Calculated properties

rev-vdW-DF2//r2SCAN+rVV10 gives the reaction Al(C2H5)2* + F* + C2H6(g) → Al(C2H5)3* + HF(g) at a top Al atom (originally bonded to 3 O and 3 F) on fluorinated alpha-Al2O3(0001), 15.3 F/nm² (1.37 nm² cell) (remark: not checked against measurements) a reaction energy of ligand uptake of 2.75 eV.